Calculated properties

Ru substituting for Nb in 1T-NbS2 (P-3m1) (1 in 9) was studied in HSE06+D3(BJ), where its electronic density of states near the Fermi level (within about 0.4 eV) equals 0.308 states/eV per atom. Within PBEsol, intermetallic PtAg2Cu3 (Cm, no. 8) is found to have an electronic density of states near the Fermi level (within about 0.4 eV) of 0.321 states/eV per atom. A Mn-on-Mo substitution (site 2 of 3) in intermetallic TiNbMo6 (P4/mmm, no. 123) (1 out of 24) was studied in PBEsol, where its electronic density of states near the Fermi level (within about 0.4 eV) equals 0.653 states/eV per atom. A Nb-on-Hf substitution (12-fold site) in Hf6GeAs2 (P31m, no. 157) (1 out of 18) was studied in rev-vdW-DF2, where its electronic density of states near the Fermi level (within about 0.4 eV) equals 0.542 states/eV per atom. Within OFR2, intermetallic InYZn (P-62m, no. 189) is found to have an electronic density of states near the Fermi level (within about 0.4 eV) of 0.429 states/eV per atom. A Pd-on-Pt substitution in intermetallic ZrPtIn5 (P4/mmm, no. 123) (1 out of 4) was studied in HSE06, where its electronic density of states near the Fermi level (within about 0.4 eV) equals 0.378 states/eV per atom. Within PBEsol, intermetallic Fe3Ir (Fm-3m, no. 225) is found to have an electronic density of states near the Fermi level (within about 0.4 eV) of 0.900 states/eV per atom, a spin polarization near the Fermi level of 2.48 % and a highest spin magnetic moment among all atomic sites of 2.700 Bohr magnetons. CrNi5 (P-62m) was studied in r²SCAN, where its electronic density of states near the Fermi level (within about 0.4 eV) equals 1.200 states/eV per atom, its spin polarization near the Fermi level equals -20.65 % and its highest spin magnetic moment among all atomic sites equals 2.465 Bohr magnetons. intermetallic Fe3Pd4Co (I4/mmm, no. 139) was studied in r²SCAN, where its electronic density of states near the Fermi level (within about 0.4 eV) equals 0.548 states/eV per atom, its spin polarization near the Fermi level equals -54.29 % and its highest spin magnetic moment among all atomic sites equals 3.268 Bohr magnetons. Neutral H at an interstitial site in intermetallic Ta4Ru5Zn (P4/mmm, no. 123) (supercell size: 40 atoms) was studied in BEEF-vdW, where its electronic density of states near the Fermi level (within about 0.4 eV) equals 0.782 states/eV per atom. Within HSE06, Zn substituting for Mg in MgGa2 (I4/mmm) (1 in 9) is found to have an electronic density of states near the Fermi level (within about 0.4 eV) of 0.347 states/eV per atom. A F-on-O substitution (site 1 of 2) in La6CN2O3 (C2/m, no. 12) (x_F = 16.7%) was studied in r²SCAN, where its electronic density of states near the Fermi level (within about 0.4 eV) equals 0.287 states/eV per atom. Within PBEsol, a Lu-on-Sn substitution (10-fold site) in intermetallic Pt2Sn3 (P6_3/mmc, no. 194) (x_Lu = 16.7%) is found to have an electronic density of states near the Fermi level (within about 0.4 eV) of 0.295 states/eV per atom. Ta4B3Sn (P6_3/mmc, no. 194) was studied in HISS, where its electronic density of states near the Fermi level (within about 0.4 eV) equals 0.187 states/eV per atom. Within HSEsol, an I-on-Se substitution (next to 3 Cu and 1 Ti) in Cu6TiGeSe8 (I-4m2, no. 119) (1 out of 16) is found to have an electronic density of states near the Fermi level (within about 0.4 eV) of 0.383 states/eV per atom. Within r²SCAN+rVV10, a Mo-on-Ni substitution in nickel silicide (NiSi) (Pmmn, no. 59) (1 out of 16) is found to have an electronic density of states near the Fermi level (within about 0.4 eV) of 0.238 states/eV per atom. Within HSE12s, intermetallic Au6Ag5Sn (C2/m, no. 12) is found to have an electronic density of states near the Fermi level (within about 0.4 eV) of 0.236 states/eV per atom. A neutral C vacancy (site 4 of 4) in Zr3Ta3Al2C4 (P3m1) (36-atom cell) was studied in PBEsol, where its electronic density of states near the Fermi level (within about 0.4 eV) equals 0.371 states/eV per atom. A Te-on-Se substitution in Bi3SeS3 (P2_1/m, no. 11) (1 out of 4) was studied in PBEsol, where its electronic density of states near the Fermi level (within about 0.4 eV) equals 0.257 states/eV per atom. Within r²SCAN, intermetallic Mo2WPt6Cu3 (Cmmm, no. 65) is found to have an electronic density of states near the Fermi level (within about 0.4 eV) of 0.534 states/eV per atom and a formation energy referenced to the P4/mmm phases of WPt2Cu and MoPt2Cu of -1.460 meV/atom. A Mg-on-Si substitution in FeB-type TiSi (x_Mg = 6.25%) was studied in PBEsol, where its electronic density of states near the Fermi level (within about 0.4 eV) equals 0.473 states/eV per atom. An Au-on-Nb substitution in GaNb2C MAX phase (x_Au = 6.25%) was studied in vdW-DF3-opt1, where its electronic density of states near the Fermi level (within about 0.4 eV) equals 0.423 states/eV per atom. Within LAK, the neutral Yb vacancy in cubic Laves phase Fe2Yb (Fd-3m, no. 227) (supercell size: 24 atoms) (remark: doubtful) is found to have an electronic density of states near the Fermi level (within about 0.4 eV) of 0.877 states/eV per atom. Within PBEsol, Cr substituting for Fe (site 4 of 5) in MnFe5CoNi5 (P4mm) (10% Cr) (remark: doubtful) is found to have an electronic density of states near the Fermi level (within about 0.4 eV) of 0.952 states/eV per atom, a spin polarization near the Fermi level of -18.66 %, a net magnetic moment of the simulation cell (spin only) of 26.16 Bohr magnetons and a highest spin magnetic moment among all atomic sites of 2.598 Bohr magnetons.